RbYGeS3 (P21/m) by r2SCAN+rVV10 → electron density of states mass 1.6 m_e, effective density of conduction states at 300 K 5.3e+19 per cm³, distance to the next conduction band 0.77 eV, hole mass 1.0 m_e, hole density of states mass 4.4 m_e, effective density of valence states at 300 K 2.3e+20 per cm³